Calculated properties

## zirconium tungsten oxide (ZrWO5) [I4mm]
PET-OMat-S (machine-learned potential) results
minimum optical phonon frequency ω_min at the Γ point (imaginary modes negative): -167.2 cm^-1